Simulation summary

## alpha-yttrium disilicate, uniaxial strain ∥ [001]: +1%
r2SCAN results
maximum distance from Y to its first-shell neighbors: 2.833 angstrom
average strain perpendicular to the loading direction: -0.265 %

## YLu<sub>2</sub>TaO<sub>7</sub> (Cmcm), +0.75% (001) biaxial strain
HSE06 results
maximum distance from Y to its first-shell neighbors: 2.617 angstrom
relative change in the (001) interplanar spacing: -0.508 %

## La2YMn4Sn4 (Immm), pressurized to 2 GPa
r2SCAN results
remark: not the ground state
maximum distance from Y to its first-shell neighbors: 3.227 angstrom
relative change in volume ΔV/V<sub>0</sub>: -2.936 %

## CaYAg<sub>2</sub>Ga<sub>4</sub> (Amm2), uniaxial strain ∥ [100]: -1.5%
r2SCAN results
maximum distance from Y to its first-shell neighbors: 3.827 angstrom
average strain perpendicular to the loading direction: 0.390 %

## Mg<sub>2</sub>CdY<sub>3</sub>Cu<sub>3</sub> (Amm2)
r2SCAN results
maximum distance from Y to its first-shell neighbors: 3.361 angstrom

## YLuCl2Br4 (C2), +1.5% biaxial strain in the (001) plane
HSE06+D3 results
maximum distance from Y to its first-shell neighbors: 2.804 angstrom
relative change in the (001) interplanar spacing: -0.492 %

## YScN<sub>2</sub> (C2), +2% (010) biaxial strain
r2SCAN results
maximum distance from Y to its first-shell neighbors: 2.457 angstrom
relative change in the (010) interplanar spacing: -0.905 %

## Sr2YBiO2Te3 (Cm), -2.4% biaxial strain in the (001) plane
HSE06 results
maximum distance from Y to its first-shell neighbors: 2.028 angstrom
relative change in the (001) interplanar spacing: 1.308 %

## La<sub>2</sub>Y<sub>3</sub>PdPt (P-1), -0.75% (001) biaxial strain
r2SCAN results
maximum distance from Y to its first-shell neighbors: 3.056 angstrom
relative change in the (001) interplanar spacing: 0.716 %

## Y4GeBiSe2 (Imma)
r2SCAN results
maximum distance from Y to its first-shell neighbors: 3.077 angstrom

## monoclinic Y2O3 (C2/m), +3% biaxial strain in the (010) plane
r2SCAN results
maximum distance from Y to its first-shell neighbors: 2.838 angstrom
relative change in the (010) interplanar spacing: -2.108 %

## BaSrY<sub>2</sub>O<sub>5</sub> (P-1), -0.75% (001) biaxial strain
r2SCAN results
maximum distance from Y to its first-shell neighbors: 2.428 angstrom
relative change in the (001) interplanar spacing: 0.735 %

## Y<sub>2</sub>NiZn (P2<sub>1</sub>/m), uniaxial strain ∥ [001]: -0.8%
r2SCAN results
maximum distance from Y to its first-shell neighbors: 3.120 angstrom
average strain perpendicular to the loading direction: 0.279 %

## Y<sub>6</sub>AsP<sub>4</sub>Bi (C2/m), uniaxial strain ∥ [001]: -0.8%
r2SCAN results
maximum distance from Y to its first-shell neighbors: 3.040 angstrom
average strain perpendicular to the loading direction: 0.197 %

## Y2S3 (Fddd), -2% biaxial strain in the (001) plane
r2SCAN results
maximum distance from Y to its first-shell neighbors: 2.757 angstrom
relative change in the (001) interplanar spacing: 1.194 %

## YIrGe<sub>2</sub> (Cmcm), at a pressure of 6 GPa
r2SCAN results
maximum distance from Y to its first-shell neighbors: 3.663 angstrom
relative change in volume ΔV/V<sub>0</sub>: -4.393 %